Calculated properties

SrZnC2O6 (R-3) was studied in r2SCAN+D3(BJ)-ATM, where its formation energy per atom equals -2.04 eV per atom. HfNi4Zn (F-43m) was studied in PET-OMat-S (machine-learned potential), where its formation energy per atom equals -0.43 eV per atom. Within r2SCAN, SrBi2Se6 (P-31m) is found to have a formation energy per atom of -0.48 eV per atom. Within TPSS, LiCrSe2 (P-3m1) is found to have a formation energy per atom of -0.92 eV per atom. Ca5TaSb3O15 (P3m1) was studied in PBEsol, where its formation energy per atom equals -2.39 eV per atom. Within SCAN+rVV10, Mg9Te2SeC9 (P-62m) (remark: doubtful: it includes the strain energy of another functional's geometry) is found to have a formation energy per atom of -0.01 eV per atom. Ag2Li2MoO4 (C2/m) was studied in PBEsol, where its formation energy per atom equals -1.34 eV per atom. Within r2SCAN, Ag2SnWO6 (R3) is found to have a formation energy per atom of -1.48 eV per atom. In the lab, ZnS (β, F-43m) shows a formation enthalpy of -203 kJ/mol. wurtzite ZnS (P63mc) was studied in HSE06, where its formation energy per atom equals -0.97 eV per atom. Within HSE06, MnPd4Au (P-1) (remark: doubtful: it includes the strain energy of another functional's geometry) is found to have a formation energy per atom of -0.38 eV per atom. Cu6Pb (R-3m) was studied in SG4, where its formation energy per atom equals 0.16 eV per atom. MgZrPt (P-62m) was studied in r2SCAN, where its formation energy per atom equals -0.82 eV per atom. Within r2SCAN, HfRhSn (Pnma) is found to have a formation energy per atom of -0.65 eV per atom. Within PET-OMat-S (machine-learned potential), Sr3Cd2SnGe (C2/c) is found to have a formation energy per atom of -0.47 eV per atom. BaCuSi (P6_3/mmc) was studied in PBEsol, where its formation energy per atom equals -0.28 eV per atom. Within HSE06, IrSb3Se3S5 (Cm) (remark: doubtful: it includes the strain energy of another functional's geometry) is found to have a formation energy per atom of -0.21 eV per atom. Within mBEEF, Cd5SSe3Te (I4mm) (remark: doubtful: it includes the strain energy of another functional's geometry) is found to have a formation energy per atom of -0.45 eV per atom. SrCd4Ge3 (P4/mmm) was studied in LDA (remark: doubtful: it includes the strain energy of another functional's geometry), where its formation energy per atom equals -0.16 eV per atom. CdHg2Te3 (P-3m1) was studied in mBEEF, where its formation energy per atom equals -0.12 eV per atom. Within r2SCAN+rVV10, TiNiAl2 (P4/mmm) (remark: doubtful: it includes the strain energy of another functional's geometry) is found to have a formation energy per atom of -0.59 eV per atom. C25H23NSe (C2) was studied in r2SCAN+D3(BJ) (remark: doubtful: it includes the strain energy of another functional's geometry), where its formation energy per atom equals -0.05 eV per atom. Within AM05, Sr2MgPd4Sb3 (P-4m2) (remark: doubtful: it includes the strain energy of another functional's geometry) is found to have a formation energy per atom of -0.80 eV per atom. Within r2SCAN, Sr2GeF8 (C2/m) is found to have a formation energy per atom of -3.57 eV per atom. Within optB88-vdW, ZrNbTi2Si4 (Pmmm) (remark: doubtful: it includes the strain energy of another functional's geometry) is found to have a formation energy per atom of -0.38 eV per atom.